Calculated properties

Compound  Symmetry  System  Functional  Remark  Result
Ag2Cu3Al8(110)  No. 65  6.8 Å thin film  AM05  doubtful  density of states within about 0.2 eV of the Fermi level 0.373 states/eV per atom
CuHg2BSe2S2  No. 1  -  PBEsol  -  energy of mixing from CuHg2BS4 and CuHg2BSe4 in the I-4 structure -0.152 meV/atom
PbAl2ZrO6(10-10)  No. 164  9.0 Å thin film  PBEsol  -  surface energy 0.38 J/m²
Y5ScAl4  No. 123  -  HSE12  -  density of states within about 0.2 eV of the Fermi level 0.433 states/eV per atom
TiNbNi  No. 46  -  PBEsol  -  lowest optical phonon at the zone centre (negative if imaginary) 136.5 cm⁻¹
K2CdSbH(100)  No. 11  7.1 Å thin film  PBEsol  -  computed smallest direct gap 0.819 eV
Ir3Co  No. 12  platinum replacing iridium (Pt_Ir) (next to 3 Co and 9 Ir), 1 in every 27 substituted  PET-OMat-S (machine-learned potential)  -  substitution energy 0.04 eV
PtSnSe  -  (100) film, ≈9 Å thick, Sn → Ge substitution at the outermost Sn sites  HSE06  -  computed band gap 0.40 eV
RuCo2Ni2  No. 12  -  HSE12s  -  density of states within about 0.2 eV of the Fermi level 0.361 states/eV per atom; spin polarisation near the Fermi level -33.84 %; largest spin moment on one atom 2.353 μB
GdCo2B2(100)  No. 139  8.8 Å thin film  PBEsol  -  net moment 1.41 μB per atom
CaRh2GeP  No. 107  indium replacing germanium (In_Ge), 11.1% In substitution  PBEsol  -  density of states within about 0.4 eV of the Fermi level 0.467 states/eV per atom
B2 NiAl  Pm-3m  Cd substituting for Ni, 1 in 16  PBEsol  -  substitution energy 2.53 eV
LaRhP(11-20)  No. 194  8.2 Å thin film  PET-OMat-S (machine-learned potential)  -  surface energy 1.23 J/m²
Sc5Pd2As  No. 69  neutral scandium self-interstitial (Sc_i), supercell of 32 atoms  HSE12s  -  density of states within about 0.4 eV of the Fermi level 0.607 states/eV per atom
Sr5Al6  No. 187  neutral strontium vacancy (V_Sr) (14-fold site), supercell of 33 atoms  HISS  -  density of states within about 0.4 eV of the Fermi level 0.533 states/eV per atom
lead chloride (PbCl2)  No. 225  neutral lead self-interstitial (Pb_i), Pb-rich limit, 24-atom supercell  MS0  doubtful: it includes the strain energy of another functional's geometry  defect formation energy 2.81 eV
lithium ozonide (LiO3)  No. 44  (010) face, 7.5 Å thin film  PBEsol  -  surface energy 0.48 J/m²
IrRuCo2Ni4Al8  Fmm2  -  MS-B86bl  doubtful  net moment 0.15 μB per atom
SiBiTe3  -  neutral tellurium-on-bismuth antisite defect (Te_Bi) in a sheet, supercell of 30 atoms  HSE06+SOC  -  computed widest gap near the Fermi level 0.726 eV
Nb6Si5  C2/c  -  BEEF-vdW  -  density of states within about 0.4 eV of the Fermi level 0.544 states/eV per atom
K2PtTeSe  No. 12  -  MS2  doubtful: it includes the strain energy of another functional's geometry  energy of mixing from K2PtTe2 and K2PtSe2 in the Immm structure 15.80 meV/atom
nickel disilicide (NiSi2)  No. 139  biaxially strained by -0.75% in the (001) plane  LDA  -  density of states within about 0.4 eV of the Fermi level 0.286 states/eV per atom
Li2RaSnSe4(100)  No. 121  3.6 Å thin film  HSE06  -  electron affinity 3.53 eV
FeIr3  No. 123  -  HSE06  -  density of states within about 0.4 eV of the Fermi level 0.712 states/eV per atom; largest spin moment on one atom 3.644 μB